Calculated properties

Compound & Case & Method & Remark & Free energy of activation ΔG$_{act}$ (25 °C, max. rise from reactants or any prior minimum) [kJ mol⁻¹] \\
\hline
the aqueous oxidation of the Ge-Si bond of GeH2F-SiH3 (a cluster model of SiGe) by H2O2 & 3 further explicit waters, etchant at 1 mol/L, an alternative to the lowest path found, multistep oxidation & LC-ωPBE-D3(BJ)/SMD//B3LYP-D4 & this method missed its lab check; ωB97M-V's barriers for Ge and SiGe are far above those from measured etch rates & 137.8 \\